Cr2PBr2I (Pmm2), spin-polarized, FM
functional: r²SCAN+rVV10
net magnetic moment: 1.00 μB per atom

TiV2NbO8 (Cmmm), +2.4% biaxial strain in (100), no Poisson relaxation
functional: PBEsol
net magnetic moment: 0.25 μB per atom

Li2Ni3SbO8 (R-3m), +4.5% isotropic strain within the (0001) plane
functional: PBE
net magnetic moment: 0.21 μB per atom

Cr2F3Cl3, sheet, +1.6% uniaxial strain in its plane, at right angles to a shortest lattice vector
functional: PBEsol
net magnetic moment: 0.75 μB per atom